First-principles data

At the HSE06 level, cubic perovskite rubidium tin tribromide shows a calculated direct band gap of 0.64 eV.